First-principles data

1. clean Cu(111) surface, reaction Ru(dmpd)2 → Ru(dmpd)* + dmpd* (Ru(dmpd)2 = bis(2,4-dimethylpentadienyl)ruthenium) at a full inhibitor layer of aniline (bound by aniline → C6H6N* + ½ H2; 5.4 per nm²), supercell area 1.48 nm², p_gas = 10 Pa: transition-state theory on r2SCAN+rVV10 (remark: not checked against measurements; a surface atom is drawn up, over an unknown barrier; from a constrained structure, not a true saddle; with estimated vibrations) Arrhenius parameter Ea for the rate constant from the adsorbed state at 250 °C 3.41 eV, log10 of the prefactor of the reaction from the adsorbed state in s⁻¹ at 250 °C 14.4, log10 of the first-order rate constant for reaction of the adsorbed species, in s⁻¹, at 250 °C -18.5, log10 of the reaction probability per surface collision at 250 °C -33.6
2. a-HfO₂ (6.7 OH/nm²), reaction MoOCl4 → MoOCl3* + Cl*, 1.19 nm² periodic slab model: r2SCAN+rVV10 (remark: one patch of a glass that a learned potential made; other bonds change too) Mo–O separation at the saddle point for the bond that forms 1.79 Å, Cl–Hf separation at the saddle point for the bond that forms 2.59 Å, Mo–Cl separation at the saddle point for the bond that breaks 2.82 Å, lower limit on the imaginary-mode wavenumber at the TS 43 cm⁻¹, zero-point energy correction to the transition-state energy relative to the separated reactants 0.03 eV
3. bare TiN(100), (1,3-cyclohexadiene)(p-cymene)ruthenium adsorbed on a full inhibitor layer of acetic acid (bound by AcOH → C2H3O2* + ½ H2; 5.6 per nm²), 1.78 nm² cell, gas at 10 Pa: transition-state theory on r2SCAN+rVV10 (remark: not checked against measurements; with estimated vibrations) log10 of the equilibrium fractional coverage by the intact molecule at 250 °C, ignoring reactions -9.4
4. Ru(0001)-(2×2)-O (0.25 ML, hcp sites), MoO2Cl2 adsorbed on a full inhibitor layer of (dimethylamino)trimethylsilane (bound by SiMe3(NMe2) → SiC3H9* + C2H6N*; 1.1 per nm²), less one molecule per cell,, 1.76 nm² periodic slab model: r2SCAN+rVV10 (remark: not checked against measurements) molecular ΔE_ads (negative for binding) -2.56 eV
5. clean W(110) surface, reaction Hf(OtBu)4 → Hf(OtBu)3* + OtBu* (Hf(OtBu)4 = tetrakis(tert-butoxo)hafnium) at a full inhibitor layer of butanethiol (bound by BuSH → C4H9S* + ½ H2; 6.1 per nm²), less one molecule per cell,, supercell area 1.48 nm², p_gas = 10 Pa: transition-state theory on optB88-vdW//r2SCAN+rVV10 (remark: not checked against measurements; a surface atom is drawn up, over an unknown barrier; from a constrained structure, not a true saddle; the reference layer relaxed to a lower form; with estimated vibrations) log10 of the first-order rate constant for reaction of the adsorbed species, in s⁻¹, at 250 °C -53.1
6. dehydrated surface of amorphous SiO₂ bearing strained, exposed Si centers and 1.4 free OH groups per square nanometer, reaction Hf(MeCp)2Me(OMe) → Hf(MeCp)2(OMe)* + Me* (opening one of the surface's Si-O bonds; Hf(MeCp)2Me(OMe) = methoxo(methyl)bis(methylcyclopentadienyl)hafnium), 1.45 nm² periodic slab model: r2SCAN+rVV10 (remark: this method missed its lab check on barriers; a higher saddle may lie on the way; one patch of a glass that a learned potential made; the slab has a lower form) activation barrier from the adsorbed state 0.85 eV, apparent barrier (transition state vs. separated reactants) -1.32 eV
7. a-Al₂O₃ (7.2 OH/nm²), MoCl5 adsorbed on a full inhibitor layer of trimethoxy(phenyl)silane (bound by SiPh(OMe)3 + H* → SiC8H11O2* + CH4O; 1.8 per nm²), 1.11 nm² periodic slab model: r2SCAN+rVV10 (remark: one patch of a glass that a learned potential made; the slab has a lower form) shortest distance from the molecule's Cl to the surface's H 2.54 Å, d_min(Mo_molecule–O_inhibitor) 2.26 Å, height of the precursor's Mo relative to the undisturbed layer's topmost non-H atom 0.4 Å, net Bader charge on the adsorbed molecule -0.13 e
8. amorphous Si3N4 with 4.3 NH2 and 4.3 NH per nm², reaction CCTBA → Co2(CO)5(C6H10)* + CO (CCTBA = dicobalt hexacarbonyl tert-butylacetylene), 1.16 nm² cell: r2SCAN+rVV10 (remark: this method missed its lab check on barriers; its edge-sharing tetrahedra may be unusually reactive; one patch of a glass that a learned potential made; the reference surface relaxed to a lower form; the slab has a lower form) apparent barrier (transition state vs. separated reactants) 0.52 eV